rigid-ion Morse (force field) predicts that hexagonal Zn2Al2O5 (P63/mmc) (-3% biaxial strain in the (10-10) plane) has a total energy per atom referenced to zero strain of 10.38 meV atom⁻¹ and a half-trace of the in-plane stress tensor (compression negative) of -5.443 GPa.
DFT-PBEsol predicts that orthorhombic HfZr2TiO8 (C222) (+1.2% biaxial strain in the (001) plane) has a total energy per atom referenced to zero strain of 2.012 meV atom⁻¹ and a half-trace of the in-plane stress tensor (compression negative) of 2.170 GPa.
PET-OMat-S (machine-learned potential) predicts that tetragonal Ag6InSi (P4/mmm) (+1% biaxial strain in the (001) plane) has a total energy per atom referenced to zero strain of 0.484 meV atom⁻¹ and a half-trace of the in-plane stress tensor (compression negative) of 0.267 GPa.
Stillinger-Weber (force field) gives wurtzite zinc selenide (P63mc) (+1% biaxial strain in the (0001) plane) a total energy per atom referenced to zero strain of 1.574 meV atom⁻¹ and a half-trace of the in-plane stress tensor (compression negative) of 1.132 GPa.
SevenNet-l3i5 (machine-learned potential) gives Fe4Co3Ni (Pmm2) (+2% biaxial strain in the (010) plane, other dimensions held) a total energy per atom referenced to zero strain of 10.74 meV atom⁻¹ and a half-trace of the in-plane stress tensor (compression negative) of 8.172 GPa.
MACE-MPA-0+D3(BJ) (machine-learned potential) gives monoclinic GaAlO3 (Cm) (+2% uniaxial strain along [010]) a total energy per atom referenced to zero strain of 3.498 meV atom⁻¹ and a uniaxial stress σ (positive in tension) of 5.488 GPa.
rev-vdW-DF2 gives monoclinic W4S3Se2Te3 (Pm) (+3% biaxial strain in the (001) plane, other dimensions held) (remark: doubtful: two programs disagree under rev-vdW-DF2) a total energy per atom referenced to zero strain of 25.45 meV atom⁻¹.
rigid-ion Morse (force field) predicts that rocksalt zinc oxide (+1.5% shear strain between [110] and [001]) has a total energy per atom referenced to zero strain of 0.786 meV atom⁻¹ and a stress in shear of 1.854 GPa.
DFT-PBEsol predicts that Al2NP (P-4m2) (+1.6% biaxial strain in the (110) plane) has a total energy per atom referenced to zero strain of 4.310 meV atom⁻¹ and a half-trace of the in-plane stress tensor (compression negative) of 2.904 GPa.
DFT-PBE predicts that monoclinic Hf2VC3 (C2/m) (+2% uniaxial strain along [010], other dimensions held) (remark: doubtful) has a total energy per atom referenced to zero strain of 6.676 meV atom⁻¹.
DFT-PBEsol gives rhombohedral K4ZnP2 (R-3m) (-0.5% biaxial strain in the (0001) plane) a total energy per atom referenced to zero strain of 0.217 meV atom⁻¹ and a half-trace of the in-plane stress tensor (compression negative) of -0.212 GPa.
DFT (LDA) predicts that hexagonal lanthanum oxide (+1.5% uniaxial strain along [1-100], other dimensions held) has a total energy per atom referenced to zero strain of 2.495 meV atom⁻¹ and a uniaxial stress σ (positive in tension) of 3.332 GPa.
PET-OMAD-S (machine-learned potential) predicts that tetragonal RuIn3 (P42/mnm) (-3% uniaxial strain along [001]) has a total energy per atom referenced to zero strain of 4.908 meV atom⁻¹ and a uniaxial stress σ (positive in tension) of -2.340 GPa.
MACE-MPA-0+D3(BJ) (machine-learned potential) gives rhombohedral NiBrI (R3m) (+3% biaxial strain in the (0001) plane, other dimensions held) a total energy per atom referenced to zero strain of 12.38 meV atom⁻¹ and a half-trace of the in-plane stress tensor (compression negative) of 2.360 GPa.
MACE-MPA-0 (machine-learned potential) predicts that tetragonal Ru2Co2PtAl5 (P4mm) (-1.2% uniaxial strain along [001]) has a total energy per atom referenced to zero strain of 1.471 meV atom⁻¹ and a uniaxial stress σ (positive in tension) of -3.080 GPa.
SevenNet-l3i5 (machine-learned potential) predicts that tetragonal Mn6AuGaC2 (P4/mmm) (+1% biaxial strain in the (100) plane) has a total energy per atom referenced to zero strain of 1.953 meV atom⁻¹ and a half-trace of the in-plane stress tensor (compression negative) of 2.583 GPa.